Computed values

binary-encounter-Bethe (BEB) theory on G0W0 levels//ωB97X-D3(BJ) predicts that gaseous Zn(OAc)2 (name: bis(acetato)zinc) (remark: not checked against measurements) has a peak position of the electron-impact ionization cross section of 96 eV.

binary-encounter-Bethe (BEB) theory on G0W0 levels//ωB97X-D3(BJ) predicts that gaseous pyrazole (remark: not checked against measurements) has a peak position of the electron-impact ionization cross section of 77 eV.

binary-encounter-Bethe (BEB) theory on G0W0 levels//ωB97X-D3(BJ) gives gaseous AlH3(CO) (name: carbonyltrihydridoaluminium) (remark: not checked against measurements) a peak position of the electron-impact ionization cross section of 66 eV.

binary-encounter-Bethe (BEB) theory on G0W0 levels//ωB97X-D3(BJ) gives gaseous SeMe(SMe) (name: (methanethiolato)(methyl)selenium) (remark: not checked against measurements) a peak position of the electron-impact ionization cross section of 62 eV.

binary-encounter-Bethe (BEB) theory on G0W0 levels//ωB97X-D3(BJ) gives gaseous GaH(NH2) (name: amidohydridogallium) (remark: not checked against measurements) a peak position of the electron-impact ionization cross section of 72 eV.

binary-encounter-Bethe (BEB) theory on G0W0 levels//ωB97X-D3(BJ) predicts that gaseous Me2SO2 (name: dimethyl sulfone) (remark: not checked against measurements) has a peak position of the electron-impact ionization cross section of 84 eV.

binary-encounter-Bethe (BEB) theory on G0W0 levels//ωB97X-D3(BJ) gives gaseous SiF(NH2)2 (name: diamidofluorosilicon) (remark: not checked against measurements) a peak position of the electron-impact ionization cross section of 81 eV.

binary-encounter-Bethe (BEB) theory on G0W0 levels//ωB97X-D3(BJ) gives gaseous SMe (name: methanethiyl radical) (remark: not checked against measurements) a peak position of the electron-impact ionization cross section of 65 eV.

binary-encounter-Bethe (BEB) theory on G0W0 levels//ωB97X-D3(BJ) gives gaseous Ga(OMe)2 (name: dimethoxogallium) (remark: not checked against measurements) a peak position of the electron-impact ionization cross section of 82 eV.

binary-encounter-Bethe (BEB) theory on G0W0 levels//ωB97X-D3(BJ) predicts that gaseous Ga(NMe2)2 (name: bis(dimethylamido)gallium) (remark: not checked against measurements) has a peak position of the electron-impact ionization cross section of 73 eV.

binary-encounter-Bethe (BEB) theory on Hartree-Fock orbitals with an ωB97M-V threshold predicts that gaseous SbH(NEtMe)2 (name: bis(ethylmethylamido)hydridoantimony) (remark: not checked against measurements) has a peak position of the electron-impact ionization cross section of 72 eV.

binary-encounter-Bethe (BEB) theory on G0W0 levels//ωB97X-D3(BJ) predicts that gaseous SnH3(SMe) (name: trihydrido(methanethiolato)tin) (remark: not checked against measurements) has a peak position of the electron-impact ionization cross section of 60 eV.

binary-encounter-Bethe (BEB) theory on G0W0 levels//ωB97X-D3(BJ) predicts that gaseous SnH2F (name: fluorodihydridotin) (remark: not checked against measurements) has a peak position of the electron-impact ionization cross section of 73 eV.

binary-encounter-Bethe (BEB) theory on G0W0 levels//ωB97X-D3(BJ) gives gaseous AlMe2(NHMe) (name: dimethyl(methylamido)aluminium) (remark: not checked against measurements) a peak position of the electron-impact ionization cross section of 69 eV.

binary-encounter-Bethe (BEB) theory on G0W0 levels//ωB97X-D3(BJ) gives gaseous n-Si4H10 (name: tetrasilane) (remark: not checked against measurements) a peak position of the electron-impact ionization cross section of 56 eV.

binary-encounter-Bethe (BEB) theory on G0W0 levels//ωB97X-D3(BJ) predicts that gaseous H2S2 (name: disulfane) (remark: not checked against measurements) has a peak position of the electron-impact ionization cross section of 61 eV.

binary-encounter-Bethe (BEB) theory on G0W0 levels//ωB97X-D3(BJ) gives gaseous SnH3(CF3) (name: trihydrido(trifluoromethyl)tin) (remark: not checked against measurements) a peak position of the electron-impact ionization cross section of 88 eV.

binary-encounter-Bethe (BEB) theory on G0W0 levels//ωB97X-D3(BJ) predicts that gaseous MgEtCl (name: chloro(ethyl)magnesium) (remark: not checked against measurements) has a peak position of the electron-impact ionization cross section of 64 eV.